According to optB88-vdW//rev-vdW-DF2, the reaction RuO4* → RuO3* + O* on Ru(0001) (remark: this method puts whole depositions too far uphill) has a Δ_rE for separately adsorbed species of -1.20 eV.

At the rev-vdW-DF2 level, the reaction Ir(EtCp)(cod)* → Ir(cod)* + (EtCp)* on Ir(211) (cod: 1,5-cyclooctadiene) (remark: this method puts whole depositions too far uphill) shows a Δ_rE for separately adsorbed species of -1.68 eV.